First-principles data

| Formula | Case | Theory | Remark | Migration barrier of the Si interstitial or interstitialcy (along [-101]) [eV] | Migration barrier of the Si interstitial or interstitialcy (along [1-21]) [eV] |
|---|---|---|---|---|---|
| diffusion of Si along the Rh(111)–α-quartz SiO₂(0001) coincidence boundary, SiO₂ being O-terminated | 13:4 supercell match, relative rotation 13.9°, with the strain (-1.5% and -1.5%) applied to SiO₂ | GGA-PBEsol | the same calculation in r2SCAN missed its lab check; an idealized interface; metastable, as the host can rebuild around the defect; may depend on the cell's width | 1.34 | 1.34 |